Computed values

We ran r²SCAN+D3(BJ)+SOC on AuCs2Br7 in I4/mmm and found that its effective mass of electrons is 0.52 m_e.

We ran DFT-PBEsol on Po(0001) in R-3m (12.6 Å thick film) and found that its average nearest-neighbor distance ⟨dNN⟩ is 3.201 Å, its film thickness t from the outermost nuclear positions is 10.29 Å and its minimum interatomic distance is 3.141 Å.

We ran DFT-r2SCAN on Se substituting for Br in a sheet of LaBr2 (1 in 24) (remark: doubtful: the cells may differ in a second way, such as a distortion that only some of them made, so their differences needn't come from the stated change) and found that its WF is 4.04 eV.

When P substituting for O (site 2 of 4) in Ba4Ti3O10 in Fmm2 (1 in 20) is calculated with SevenNet-0+D3(BJ) (machine-learned potential), the ΔE_sub is 5.21 eV.